{"formula": "Sc4CNS2", "sg": "P2/m", "case": "face: (1 0 -1)", "xc": "r2SCAN+rVV10", "surface energy of the most stable (10−1) termination [J/m²]": 1.20, "work function of the most stable (10−1) termination [eV]": 2.65}